Computed values

Task: estimate the r²SCAN+rVV10 result for GaBaTlTe5 (space group I4/mcm, #140).
Answer: ρ_calc 6.52 g/cc, energy relative to competing phases 27 meV/atom and E_coh 3.25 eV/atom

Q: What does Boltzmann equation in PET-MAD, on a structure that the potential relaxed and DFT didn't give for IrPTe (space group Pbca) (temperature: 300)?
A: The τ_4ph⁻¹/τ_tot⁻¹ for heat-carrying phonons at room temperature (machine-learned potential, Boltzmann equation) is 4.8 %, the phonon mean free path at 50% cumulative lattice thermal conductivity at room temperature (BTE, machine-learning potential) is 132.2 nm, the a-axis lattice thermal conductivity at room temperature (BTE, machine-learned potential) is 30.19 W/m-K, the BTE-calculated LTC along the b axis at room temperature using a machine-learning force field (MLFF) is 34.64 W/m-K and the lattice thermal conductivity κL in the c direction at room temperature from the phonon BTE with a machine learning interatomic potential is 20.75 W/m-K.

Q: What does r2SCAN give for a (041)-oriented MnMgB4 surface (space group Pbam, #55)?
A: The specific surface energy is 2.17 J m-2.

Task: estimate the r2SCAN result for a (011)-oriented K2GeH2 surface (space group P-1, #2).
Answer: workfunction 2.00 eV

Q: What does r²SCAN+rVV10 give for IrTe3 (space group Im-3, #204)?
A: The ρ_calc is 8.59 g/cc, the energy relative to competing phases is 265 meV/atom, the E_coh is 3.80 eV/atom and the DOS(EF) is 0.66 per eV per atom.
Experimentally, IrTe3 (phase not stated) has a density of 9.5 g/cm³ (298 K).

Q: What does r²SCAN+rVV10 give for a (01-12)-oriented Cd2Sc2O surface (space group P-3m1, #164)?
A: The workfunction is 3.51 eV.

Task: estimate the r2SCAN result for RuHoGe (space group Pnma, #62) (remark: 4f moments left out).
Answer: magnetic moment per atom 0.00 Bohr magnetons per atom

Task: estimate the r²SCAN+rVV10 result for Bi4Sb2O9 (space group Aem2, #39).
Answer: enthalpy of formation -1.30 eV/atom

Q: What does HSE06 give for TlAgBi2SnSe5 (space group R3m) (remark: without spin-orbit coupling)?
A: The calculated energy band gap is 0.31 eV.

Task: estimate the HSE06 result for Sn6I5Cl7 (space group Pmn21, #31) (carriers: electrons).
Answer: me* (HSE06, lightest direction) 0.29 m₀, effective mass m* of electrons along the axis of largest mass from the HSE06 hybrid functional 2.68 m₀, assured m*_DOS,e (HSE06) 1.50 m₀, HSE06 Fermi surface complexity factor for electrons 4, assured n-type complexity factor calculated with the HSE06 hybrid functional 4 and minimum same-k energy spacing from the lowest conduction band to the next near the conduction band minimum in HSE06 0.00 eV

Q: What does r²SCAN+rVV10 give for a (102)-oriented chalcopyrite silver aluminium telluride surface?
A: The specific surface energy is 0.48 J m-2.

Task: estimate the r²SCAN+rVV10 result for BiIrMg (space group F-43m, #216).
Answer: ρ_calc 10.94 g/cc, E_coh 4.15 eV/atom and DOS(EF) 0.67 per eV per atom

Q: What does r2SCAN give for the (110) surface of SrGa2O4 (space group Pnma)?
A: The specific surface energy is 1.18 J m-2.

Task: estimate the Meep, on r²SCAN+rVV10 with the gap of HSE06 result for Bi3SbTe6 (space group P21/m, #11).
Answer: polarization extinction ratio (PER) of the wire grid at 193 nm 8.2 dB and optical transmission through the wire-grid polarizer (WGP) at 193 nm 21 %

Q: What does r2SCAN give for LiCuTe (space group F-43m) (temperature: 300)?
A: The lattice contribution to the thermal conductivity at room temperature, maximized over direction (Boltzmann equation, r2SCAN functional) is 5.12 W/m-K, the average LTC at room temperature excluding isotope scattering, from r2SCAN Boltzmann transport calculations is 5.22 W/m-K, the 4ph share of heat-carrying phonon scattering at room temperature in r2SCAN is 18 %, the phonon MFP at 50% of cumulative κL at room temperature from the Boltzmann transport equation with r2SCAN is 17.3 nm, the κ_lat along the a axis at room temperature from the phonon Boltzmann equation in r2SCAN is 5.12 W/m-K and the κ_lat,b (300 K, BTE, r2SCAN) is 5.12 W/m-K.

Q: What does r2SCAN give for Zr3TiTa16N24 (space group P312)?
A: The magnetic moment per atom is 0.00 Bohr magnetons per atom.